Simulation summary

DFT-PBE predicts that L11 NiCu (remark: doubtful: it includes the strain energy of another functional's geometry) has a relative energy vs. the P4/nmm polymorph of -2.97 meV/atom.
rev-vdW-DF2 predicts that FeSe in P63mc (remark: doubtful) has a relative energy vs. the P4/nmm polymorph of 343.7 meV/atom.
r2SCAN+SOC predicts that SnO in F-43m (remark: doubtful: it includes the strain energy of another functional's geometry) has a relative energy vs. the P4/nmm polymorph of 631.2 meV/atom.
DFT (LDA) gives cubic YOF in F-43m (remark: doubtful: it includes the strain energy of another functional's geometry) a relative energy vs. the P4/nmm polymorph of 18.00 meV/atom.
TPSS predicts that ordered CdSe$_{0.5}$Te$_{0.5}$ in No. 166 (remark: doubtful: it includes the strain energy of another functional's geometry) has a relative energy vs. the P4/nmm polymorph of -3.63 meV/atom.
PBE+D3(BJ) gives WS3 in P-421m a relative energy vs. the P4/nmm polymorph of -115.3 meV/atom.
SevenNet-0 (machine-learned potential) gives nickel selenide in No. 160 (remark: doubtful: it includes the strain energy of another functional's geometry) a relative energy vs. the P4/nmm polymorph of -54.09 meV/atom.